Task: estimate the PBEsol ΔSCF on r²SCAN+rVV10 geometries result for a surface Zr atom (bonded to 6 O, and to N of the adsorbate; 1.4 Å below the adsorbate-free surface's top heavy atom) beside intact adsorbed Zr(NMe2)4 on hydroxylated monoclinic ZrO2(-111), with 4.5 bridging OH per nm² (coverage 0.75 per nm²) (remark: its lab check passed, but had no case like this; a bond of the surface opens; less sure for a transition metal in a compound).
Answer: Zr 3d5/2 relative binding energy (substrate line set to zero) -0.09 eV